Computed values

SiCl4 on the clean, siloxane-closed (0001) surface of α-quartz SiO2, coverage 0.70 × 10¹⁴ cm⁻², molecular state by r2SCAN+rVV10 → deformation energy of the surface 0.00 eV, deformation energy of the adsorbate 0.00 eV, interaction energy of the deformed adsorbate and surface -0.34 eV, nonlocal dispersion term of the adsorption energy -0.25 eV, zero-point energy change on adsorption 0.01 eV, highest harmonic wavenumber of the adsorbate 614 cm-1
HF adsorbed on the clean, buckled-dimer Si(100)-p(2×2) surface, coverage 0.85 × 10¹⁴ cm⁻², molecular state by r2SCAN+rVV10 (remark: at best metastable, as a reacted form is lower in r2SCAN+rVV10) → deformation energy of the surface 0.08 eV, deformation energy of the adsorbate 0.04 eV, interaction energy of the deformed adsorbate and surface -0.47 eV, nonlocal dispersion term of the adsorption energy -0.07 eV, zero-point energy change on adsorption 0.05 eV, highest harmonic wavenumber of the adsorbate 3288 cm-1
CH3F adsorbed on hydroxylated m-HfO2(-111), 2.3 terminal + 2.3 bridging OH nm⁻², coverage 0.76 × 10¹⁴ cm⁻², molecular state by r2SCAN+rVV10 → deformation energy of the surface 0.09 eV, deformation energy of the adsorbate 0.04 eV, interaction energy of the deformed adsorbate and surface -0.94 eV, nonlocal dispersion term of the adsorption energy -0.20 eV, zero-point energy change on adsorption 0.06 eV, highest harmonic wavenumber of the adsorbate 3175 cm-1
NO adsorbate on non-crystalline Al2O3 with an areal density of 7.2 OH groups per nm², coverage 0.90 × 10¹⁴ cm⁻², molecular state by r2SCAN+rVV10 (remark: one small patch, and a learned potential made the glass; the surface is metastable, as it has a lower form) → deformation energy of the surface 0.06 eV, deformation energy of the adsorbate 0.00 eV, interaction energy of the deformed adsorbate and surface -0.46 eV, nonlocal dispersion term of the adsorption energy -0.12 eV, zero-point energy change on adsorption 0.04 eV, highest harmonic wavenumber of the adsorbate 1963 cm-1
SiH2(NHtBu)2 adsorbed on bare W(110), coverage 0.67 per nm², intact by r2SCAN+rVV10 → deformation energy of the surface 0.33 eV, deformation energy of the adsorbate 2.31 eV, interaction energy of the deformed adsorbate and surface -6.68 eV, nonlocal dispersion term of the adsorption energy -1.03 eV